According to r²SCAN+U, LaYMo₂O₈ (space group I4̄, No. 82) has an average partial charge on lanthanum by Bader partitioning of 2.24 e, an average partial charge on yttrium by Bader partitioning of 2.32 e, an average partial charge on molybdenum by Bader partitioning of 2.55 e and an average partial charge on oxygen by Bader partitioning of -1.21 e.